Within DFT-HSE06, the Nb-Si pair (NbHf–SiHf) in m-HfO2 (charge 0, spin 1/2, about C1 symmetry, nucleus: Hf with 7 O at 2.09 to 2.25 Å, 3.44 Å from the atom with the most spin) (remark: hardly checked against measurements for such a metal; the isotropic part lacks core polarization) is found to have a principal component of A(¹⁷⁷Hf) with the smallest absolute value of 5.58 MHz, a ¹⁷⁷Hf A-tensor eigenvalue of intermediate magnitude of 6.24 MHz and a largest-magnitude principal value of the ¹⁷⁷Hf hyperfine tensor of 6.76 MHz.